Computed values

triclinic C13H14F2N6O2 in P-1, #2 / r2SCAN+rVV10 / volume 9.4 Å³ per atom
La2Te3 in I-42d / r2SCAN+rVV10 / volume 33.7 Å³ per atom
rhombohedral K2InAsCl6 in R3, #146 / r2SCAN+rVV10 / volume 29.8 Å³ per atom
monoclinic FrK5Br6 in C2/m, #12 / r2SCAN+rVV10 / volume 37.5 Å³ per atom